{"compound": "tetragonal BiPd2", "space_group": "I4/mmm, #139", "method": "r²SCAN", "remark": "metallic, and in good metals electrons carry most of the heat", "K/G": 5.53, "longitudinal speed of sound [km/s]": 3.49, "transverse wave speed c_T [km/s]": 1.33, "average sound velocity [km/s]": 1.51, "θ_Debye [K]": 170, "theoretical minimum κ_L [W/m-K]": 0.49}